Calculated properties

Calculations on a (11$\bar{2}$0)-oriented hexagonal CoCu surface (P$\bar{6}$m2) (t$_{film}$ = 4.9 Å) with RPBE (remark: doubtful: it includes the strain energy of another functional's geometry) yield a surface energy of 2.23 J/m2.

Calculations on $\mathrm{P_{C}}$ (next to 4 Si) in monoclinic NbSi$_{4}$C$_{5}$ (Cm) (sublattice concentration 1/25) with DFT-PBEsol yield a substitution energy of 0.79 eV.

Calculations on $\mathrm{Ni_{i}}$[0] in orthorhombic CoNi$_{2}$Si$_{6}$ (Immm) (supercell size: 36 atoms) with DFT-PBEsol yield a largest shift of a host atom of 0.097 Å.

Calculations on a (010) slab of cerussite (PbCO$_{3}$) (Pnma) (t$_{film}$ = 5.2 Å) with HSE06@PBE yield an electron affinity of 2.39 eV.

Calculations on N substituting for O (4-fold site) in SnSiO4 (Cmmm) (1 in 16) with PBE0@PBE yield a calculated widest gap near the Fermi level of 3.961 eV, a calculated gap between filled and empty levels of 3.961 eV, a net spin moment of the cell of 1 μB and a largest spin moment on one atom of 0.308 μB.

With DFT-r2SCAN, we obtain for a (110)-oriented L10 CoPt surface (t$_{film}$ = 3.8 Å) (remark: doubtful: it includes the strain energy of another functional's geometry) a surface energy of 2.17 J/m2.

With DFT (LDA), we obtain for a (100)-oriented t-ZrO$_{2}$ surface (t$_{film}$ = 8.9 Å) a mean distance to the nearest neighbour of 2.029 Å, a distance between the film's outermost nuclei of 7.199 Å and a shortest distance between two atoms of 1.984 Å.

Calculations on $\mathrm{Ga_{Si}}$ (site 1 of 2) in tetragonal LaSi$_{2}$NbO$_{8}$ (I$\bar{4}$m2) (sublattice concentration 1/8) with DFT-PBEsol yield a lattice constant a of 6.868 Å, a lattice constant c of 6.060 Å, a mean distance from the doped site to its 4 nearest neighbours of 1.819 Å and a change in volume per atom of 0.999 %.

Calculations on cubic ScF$_{3}$ with DFT (LDA) (remark: doubtful) yield a hole mass (harmonic mean over directions) of 3.389 m_e.

Calculations on a neutral Al vacancy (6-fold site) in monoclinic Al2GaInO6 (Cm) (30 atoms per supercell, pure elements as reference) with MACE-MPA-0 (machine-learned potential) yield a defect formation energy of 11.88 eV.

Calculations on orthorhombic AgAuO (Cmme) with DFT-PBEsol yield a lattice constant a of 6.357 Å, a lattice constant b of 7.607 Å and a lattice constant c of 4.245 Å.

With DFT-r2SCAN, we obtain for a neutral Na vacancy (site 1 of 4) in Na4SiO4 (P-1) (36-atom cell, from the pure elements) (remark: doubtful: it includes the strain energy of another functional's geometry) a defect formation energy of 4.10 eV.

With DFT-PBEsol, we obtain for a (100) surface slab of NiSb$_{2}$ (thickness ~10 Å, Pb replacing the outermost Sb atoms) a work function of 4.07 eV.

With DFT-PBEsol, we obtain for a (001)-oriented orthorhombic BaSi surface (Cmcm) (t$_{film}$ = 10.2 Å) a density of states within about 0.2 eV of the Fermi level of 0.764 states/eV per atom.

Calculations on a (110)-oriented tetragonal Sc$_{2}$InGaN$_{4}$ surface (P4/mmm) (t$_{film}$ = 9.0 Å) with DFT-PBEsol yield an ionization energy of 4.07 eV.

Calculations on orthorhombic W$_{2}$MoO$_{9}$ (Cmmm) with revPBE (remark: doubtful: it includes the strain energy of another functional's geometry) yield an energy of formation of -1.90 eV/atom.